Computed values

HSE06 on r2SCAN+rVV10 geometries predicts that a bilayer of H-WSeTe (Te-W-Se from the bottom) on H-WSeTe (Se-W-Te from the bottom) in AbA BaB stacking (sites lettered from the bottom, anions in capitals) (remark: not checked against measurements) has an Ev(K) vs. top-surface vacuum level of -5.593 eV, a contribution of layer 1 from the bottom to the valence band maximum of 50 %, a contribution of layer 2 from the bottom to the valence band maximum of 50 %, an E_CBM at wave vector 0.58 × ΓK w.r.t. the vacuum above the top surface of -3.966 eV, a layer 1 character of the conduction-band minimum (bottom layer = 1) of 50 % and a layer 2 character of the conduction-band minimum (bottom layer = 1) of 50 %.

LAK on r2SCAN geometries gives an O atom (bonded to 1 In and 3 Ga; 2.74 Å from the defect) at an O vacancy holding one H (charge +1; as H on metal; the missing O was bonded to 1 In and 2 Ga; nearest metals Ga at 1.9 Å, Ga at 2.5 Å, In at 2.6 Å, In at 2.9 Å and Ga at 3.6 Å) in amorphous In-Ga oxide (In:Ga = 2:1) (remark: such values missed their lab check; a learned potential made the glass) a ¹⁷O quadrupole coupling constant (C_Q) of 1.87 MHz.

DFT-r2SCAN predicts that an O atom (bonded to 3 Ga; to 1 In and 3 Ga without the defect; 2.48 Å from the defect) at an O vacancy holding two H (charge 0; as two H on metals; the missing O was bonded to 3 Ga; nearest metals Ga at 1.9 Å, Ga at 2.3 Å, Ga at 2.7 Å, Ga at 3.0 Å and Ga at 3.3 Å) in amorphous indium gallium oxide with an atomic In:Ga ratio of 1:2 (remark: not checked against measurements; a learned potential made the glass; includes a lasting rearrangement of the glass; with the core hole its sign may differ) has an initial-state ΔBE(O 1s) vs. the O mean in the defect-free film of 0.12 eV and an initial-state O 1s core-level shift (CLS) from the same atom's binding energy in the pristine structure of 0.46 eV.

DD-r2SCAN gives the complex formed by H in an interstitial position and S on the O site in alpha-quartz silicon(IV) oxide (net spin 0 μB at charge +1 and 1 μB at charge 0, in a metastable form at charge 0) (remark: one charge is never the lowest (negative U)) a (+/0) thermodynamic transition level above the valence band edge of 7.44 eV and a (+/0) thermodynamic transition level below the conduction band edge of 3.14 eV.

r2SCAN-D4/SMD//B3LYP-D4 gives the aqueous cleavage of the Ge-O bond of Ge(GeH3)3-OH (a cluster model of germanium) by OH⁻ (3 further explicit waters, etchant at 1 mol/L, associative path) (remark: this method missed its lab check; the change with temperature is unreliable; rough, as its top isn't a saddle) a log₁₀(k_TST/s⁻¹) per bond (80 °C, [etchant] = 1 M) of 5.9.

ωB97M-V/SMD//B3LYP-D4 predicts that Si-Si bond cleavage in SiF₃-SiH(SiH₃)₂ (a cluster model of silicon) by HF in aqueous solution (3 further explicit waters, etchant at 1 mol/L, associative path) (remark: this method missed its lab check) has a ΔG of the reactant complex vs. separated reactants (25 °C) of 20.7 kJ/mol, a free energy of TS1 (Si–F formation with H transfer) relative to the isolated reactants at 25 °C of 29.3 kJ/mol, a G_rel of the 1st intermediate (adduct, T = 25 °C, referenced to separated reactants) of 0.8 kJ/mol, a ΔG_TS2 (Si-Si breaking, T = 25 °C, relative to the free reactants) of 83.5 kJ/mol, a Gibbs energy of the 2nd intermediate with respect to the infinitely separated reactants at 25 °C (bond ruptured, new group attached to the centre) of 75.5 kJ/mol and a Gibbs free energy of the product complex relative to the separated reactants at 25 °C of -88.8 kJ/mol.

harmonic transition-state theory on rev-vdW-DF2 gives SiCl₂CH₃* dissociation to SiClCH₃* + Cl* on the CoSi₂(110) surface exposing both Co and Si (remark: this method missed its lab check on barriers) a log10(k1/s⁻¹), forward step, T = 200 °C of 10.0, a log10(k1/s⁻¹), forward step, T = 300 °C of 10.4, a log10(k1/s⁻¹), forward step, T = 400 °C of 10.7 and a log10 of the backward rate constant in site⁻¹ s⁻¹ at 300 °C and unit coverages of 10.5.

r2SCAN molecular dynamics predicts that the recoil ejection of F from the surface of fluorinated bixbyite-type In₂O₃(111) with a bridging F density of 3.4 nm⁻² (kick 25° from the outward normal at a random open azimuth to the F atom, which has 2 F-In bonds to the surface and is outermost, 1.78 nm² cell at 0 K, one trajectory after a recoil of 6.572 eV) has a restoring force on F at 7.82 fs of 2.15 eV/Å, a restoring force on F at 15.06 fs of 2.51 eV/Å, a restoring force on F at 24.56 fs of 2.05 eV/Å, a restoring force on F at 35.47 fs of 1.31 eV/Å, a restoring force on F at 49.54 fs of 0.60 eV/Å and a restoring force on F at 64.84 fs of 0.30 eV/Å.

DFT-HSE06 predicts that F on O's site in amorphous In-Ga-Zn oxide (In:Ga:Zn = 5:1:3) (at an O site originally bonded to Ga at 1.92 Å, Zn at 2.14 Å, In at 2.26 Å, In at 2.28 Å) (remark: a learned potential made the glass; not checked against measurements; one site in one model; one of its charges may have a lower form) has a (+/-) thermodynamic transition level below the conduction band edge of -0.92 eV.

DD-PBE0 + transition-state theory with r2SCAN prefactors gives the N₂ interstitial in amorphous InGaZnO₄ with a low mass density of 5.53 g cm⁻³ (mean over sites beside voids) (remark: a learned potential made the glass; not checked against measurements; a lower hop is often missed; one hop doesn't show how mobile it is) a log10 rate of the lowest-barrier N₂ diffusion hop, in s⁻¹, charge state 0, T = 100 °C of -13.9, a log10 rate of the lowest-barrier N₂ diffusion hop, in s⁻¹, charge state 0, T = 250 °C of -6.7 and a log10 rate of the lowest-barrier N₂ diffusion hop, in s⁻¹, charge state 0, T = 400 °C of -2.8.

DFT-r2SCAN gives Si on N's site in Al7BN8 [Cm] (an ordered alloy, on the 2a site with 1 B + 3 Al neighbours at a mean 1.83 Å) a Si site-projected magnetic moment inside the PAW augmentation sphere, defect charge 0 of 0.23 μ_B.

r2SCAN+rVV10 on rev-vdW-DF2 geometries gives an ordered monolayer of the carboxylic acid C12H24O2 (R-COOH → RCOO* + ½ H2, R = undecyl) on pristine Ni(111) (5.5 molecules per nm², 2 per cell) (remark: not checked against measurements; uncertain by about 0.2 μB) a change in slab spin moment due to the molecular overlayer (ferromagnetic state) of 0.0 μB per molecule.